reaction Pt(CH2CHCH2)2(g) + 1/2 O2(g) → Pt(s) + 2 CH2CCH2(g) + H2O(g) | rev-vdW-DF2 (remark: this method missed its lab check, putting depositions too far uphill) | reaction energy (electronic): -0.61 eV | Gibbs free energy change at 200 °C for gaseous reactants and products each at 1 bar: -1.98 eV | Gibbs free energy change at 300 °C for gaseous reactants and products each at 1 bar: -2.24 eV | Gibbs free energy change at 400 °C for gaseous reactants and products each at 1 bar: -2.50 eV
reaction 1/2 [Cu(Me-amd)]2(g) + 1/2 Al(CH3)3(g) → Cu(s) + 1/2 Al(Me-amd)(CH3)2(g) + 1/2 HMe-amd(g) + 1/4 C2H4(g), HMe-amd: N,N'-dimethylacetamidine, Me-amd: N,N'-dimethylacetamidinate | RPBE//rev-vdW-DF2 (remark: this method missed its lab check, putting depositions too far uphill) | reaction energy (electronic): -0.98 eV | Gibbs free energy change at 200 °C for gaseous reactants and products each at 1 bar: -1.18 eV | Gibbs free energy change at 300 °C for gaseous reactants and products each at 1 bar: -1.23 eV | Gibbs free energy change at 400 °C for gaseous reactants and products each at 1 bar: -1.27 eV
reaction Mo((CH3)3CN)2(N(CH3)2)2(g) + 12 HCOOH(g) → Mo(s) + 2 CH3C(CH2)CH3(g) + 8 CO2(g) + 8 CO(g) + 13 H2(g) + 4 NH3(g) | RPBE//rev-vdW-DF2 (remark: this method missed its lab check, putting depositions too far uphill) | reaction energy (electronic): 6.63 eV | Gibbs free energy change at 200 °C for gaseous reactants and products each at 1 bar: -10.37 eV | Gibbs free energy change at 300 °C for gaseous reactants and products each at 1 bar: -13.25 eV | Gibbs free energy change at 400 °C for gaseous reactants and products each at 1 bar: -16.16 eV
reaction Ir(CH2CHCH2)(CO)3(g) → Ir(s) + 3/2 C2H2(g) + 3 CO(g) + H2(g) | RPBE//rev-vdW-DF2 (remark: this method missed its lab check, putting depositions too far uphill) | reaction energy (electronic): 5.03 eV | Gibbs free energy change at 200 °C for gaseous reactants and products each at 1 bar: 1.54 eV | Gibbs free energy change at 300 °C for gaseous reactants and products each at 1 bar: 0.92 eV | Gibbs free energy change at 400 °C for gaseous reactants and products each at 1 bar: 0.29 eV